DFT results

According to DFT-r2SCAN, ZrTiCu [P4/mmm] has an energy of formation of -0.09 eV/atom.
According to DFT-r2SCAN, BaCuGa [P213] has an interband ε2 (3 eV) of 8.0 and an interband ε2 (5 eV) of 3.1.
According to r2SCAN+U, CuTi3V2(PO4)6 [P1] has a magnetisation of 0.13 T.
At the DFT-r2SCAN level, NaLuPdO3 [C2/m] shows a nearest neighbours (Pd–O) of 1.94 Å, a nearest neighbours (Lu–O) of 2.16 Å and a nearest neighbours (Na–O) of 2.29 Å.
According to DFT-r2SCAN, La2EuB2N4 [Immm] has a volume of 14.1 Å³/atom.
According to DFT-r2SCAN, Cr(SH)S [Pnma] has a calculated band gap of 1.16 eV.
According to r2SCAN+rVV10, FrBaPS4 [Pnma] has a field gradient Vzz (Fr) of -13.2 ×10²¹ V/m², a field gradient's asymmetry (Fr) of 0.69, a field gradient Vzz (Ba) of -5.94 ×10²¹ V/m², a field gradient's asymmetry (Ba) of 0.34, a quadrupole coupling size (Ba) of 33.9 MHz and a highest NQR line (Ba) of 17.3 MHz.
At the DFT-r2SCAN level, BaNiSn2 [R-3m] shows a mean interband ε2 from 800 to 2500 nm of 17.
At the DFT-r2SCAN level, Zr6RhPt [R-3] shows an energy of formation of -0.46 eV/atom.
According to DFT-r2SCAN, VRh2Cu [Pmmn] has a net moment of 0.00 μB/atom.
According to DFT-r2SCAN, DyZnGa [P63/mmc] has an absorption of a small sphere in water (400 to 700 nm) of 20 μm²/μm³ and an absorption of a small sphere in water (700 to 1350 nm) of 6.2 μm²/μm³.
At the DFT-r2SCAN level, Y3Pd4Sn4 [Immm] shows a plasma frequency of 3.61 eV, a rms Fermi velocity of 4.99 ×10⁵ m/s, a resistivity times mean free path of 20.2 ×10⁻¹⁶ Ω m², a lowest plasma frequency of 2.00 eV, a highest plasma frequency of 4.84 eV and a resistivity times mean free path along best axis of 12.2 ×10⁻¹⁶ Ω m².
At the DFT-r2SCAN level, zinc nitride fluoride [Pna21] shows an electron density of states mass of 0.37 m_e, an effective density of conduction states at 300 K of 5.7e+18 per cm³, a distance to the next conduction band of 2.21 eV, a hole mass of 4.0 m_e, a hole density of states mass of 6.8 m_e and an effective density of valence states at 300 K of 4.5e+20 per cm³.
According to r2SCAN+rVV10, TaI2Cl2 [Immm] has an electrons per atom (filled shells, Ta 5d) of 3.7, an electrons per atom (filled shells, I 5p) of 5.1, a band centre from the valence band top (filled shells, I 5p) of -2.42 eV, an electrons per atom (filled shells, Cl 3p) of 5.3 and a band centre from the valence band top (filled shells, Cl 3p) of -3.27 eV.
At the DFT-r2SCAN level, YSc2Zr3N6 [C2/m] shows a resistivity times mean free path along worst axis of 12.4 ×10⁻¹⁶ Ω m².
According to DFT-r2SCAN, Sr3B2N4 [P212121] has a calculated least direct gap of 3.32 eV.